- Ag3CuS2 in Pmmn: r²SCAN maximum eigenvalue of the hole effective-mass tensor 2.51 m₀, energy separation between the highest and second-highest valence bands at the VBM k-point 0.44 eV, mean effective mass m* of the heavier charge carrier 0.57 m₀